Calculated properties

Compound, Case, Functional, Result
gaseous HfOBr2, name: dibromooxohafnium, ωB97M-V//ωB97X-D3(BJ), O 2p share of the orbital emptied by vertical ionization 53 %; Br 4p share of the orbital emptied by vertical ionization 43 %; root-mean-square radius of the orbital emptied by vertical ionization 2.2 Å
gaseous TaO2H, name: hydridodioxotantalum, ωB97M-V//ωB97X-D3(BJ), O 2p share of the orbital emptied by vertical ionization 98 %; root-mean-square radius of the orbital emptied by vertical ionization 1.6 Å
gaseous GeCl3(OCH2CF3), "name: trichloro(2,2,2-trifluoroethoxy)germane", ωB97M-V//ωB97X-D3(BJ), O 2p share of the orbital emptied by vertical ionization 60 %; Cl 3p share of the orbital emptied by vertical ionization 16 %; C 2p share of the orbital emptied by vertical ionization 9 %; F 2p share of the orbital emptied by vertical ionization 7 %; H 1s share of the orbital emptied by vertical ionization 4 %; root-mean-square radius of the orbital emptied by vertical ionization 1.9 Å
gaseous In(OH)3, name: trihydroxoindium, ωB97M-V//ωB97X-D3(BJ), O 2p share of the orbital emptied by vertical ionization 98 %; root-mean-square radius of the orbital emptied by vertical ionization 1.6 Å
gaseous TiF4(thf), name: tetrafluoro(tetrahydrofuran)titanium, ωB97M-V//ωB97X-D3(BJ), O 2p share of the orbital emptied by vertical ionization 62 %; H 1s share of the orbital emptied by vertical ionization 19 %; C 2p share of the orbital emptied by vertical ionization 14 %; root-mean-square radius of the orbital emptied by vertical ionization 1.5 Å
gaseous SnMe2(OMe)2, name: dimethoxodimethyltin, ωB97M-V//ωB97X-D3(BJ), O 2p share of the orbital emptied by vertical ionization 75 %; H 1s share of the orbital emptied by vertical ionization 13 %; C 2p share of the orbital emptied by vertical ionization 10 %; root-mean-square radius of the orbital emptied by vertical ionization 1.6 Å
gaseous SiCl3(OMe), name: trichloro(methoxy)silane, ωB97M-V//ωB97X-D3(BJ), O 2p share of the orbital emptied by vertical ionization 54 %; Cl 3p share of the orbital emptied by vertical ionization 29 %; H 1s share of the orbital emptied by vertical ionization 10 %; C 2p share of the orbital emptied by vertical ionization 6 %; root-mean-square radius of the orbital emptied by vertical ionization 1.9 Å
gaseous SnH3(OiPr), name: trihydrido(isopropoxo)tin, ωB97M-V//ωB97X-D3(BJ), O 2p share of the orbital emptied by vertical ionization 69 %; H 1s share of the orbital emptied by vertical ionization 15 %; C 2p share of the orbital emptied by vertical ionization 12 %; root-mean-square radius of the orbital emptied by vertical ionization 1.6 Å
gaseous Be(OH)2, name: dihydroxoberyllium, ωB97M-V//ωB97X-D3(BJ), O 2p share of the orbital emptied by vertical ionization 98 %; root-mean-square radius of the orbital emptied by vertical ionization 1.7 Å
gaseous BF3(OMe2), name: (dimethyl ether)trifluoroboron, ωB97M-V//ωB97X-D3(BJ), O 2p share of the orbital emptied by vertical ionization 59 %; H 1s share of the orbital emptied by vertical ionization 20 %; C 2p share of the orbital emptied by vertical ionization 11 %; F 2p share of the orbital emptied by vertical ionization 8 %; root-mean-square radius of the orbital emptied by vertical ionization 1.5 Å
gaseous C2F5COF, name: pentafluoropropionyl fluoride, ωB97M-V//ωB97X-D3(BJ), O 2p share of the orbital emptied by vertical ionization 58 %; F 2p share of the orbital emptied by vertical ionization 23 %; C 2p share of the orbital emptied by vertical ionization 14 %; root-mean-square radius of the orbital emptied by vertical ionization 1.7 Å
gaseous MeNO2, name: nitromethane, ωB97M-V//ωB97X-D3(BJ), O 2p share of the orbital emptied by vertical ionization 91 %; C 2p share of the orbital emptied by vertical ionization 5 %; root-mean-square radius of the orbital emptied by vertical ionization 1.2 Å
gaseous Al(OMe)3, name: trimethoxoaluminium, ωB97M-V//ωB97X-D3(BJ), O 2p share of the orbital emptied by vertical ionization 76 %; H 1s share of the orbital emptied by vertical ionization 15 %; C 2p share of the orbital emptied by vertical ionization 7 %; root-mean-square radius of the orbital emptied by vertical ionization 2.1 Å
gaseous ZrF4(OMe2), name: (dimethyl ether)tetrafluorozirconium, ωB97M-V//ωB97X-D3(BJ), O 2p share of the orbital emptied by vertical ionization 64 %; H 1s share of the orbital emptied by vertical ionization 21 %; C 2p share of the orbital emptied by vertical ionization 10 %; root-mean-square radius of the orbital emptied by vertical ionization 1.5 Å
gaseous SiMe3(OAc), name: (acetato)trimethylsilane, ωB97M-V//ωB97X-D3(BJ), O 2p share of the orbital emptied by vertical ionization 84 %; C 2p share of the orbital emptied by vertical ionization 10 %; root-mean-square radius of the orbital emptied by vertical ionization 1.5 Å
gaseous SO2F, name: fluorodioxosulfur, ωB97M-V//ωB97X-D3(BJ), O 2p share of the orbital emptied by vertical ionization 49 %; S 3s share of the orbital emptied by vertical ionization 18 %; S 3p share of the orbital emptied by vertical ionization 18 %; F 2p share of the orbital emptied by vertical ionization 9 %; share of the orbital emptied by vertical ionization that lies outside the free atoms' occupied shells 7 %; root-mean-square radius of the orbital emptied by vertical ionization 1.5 Å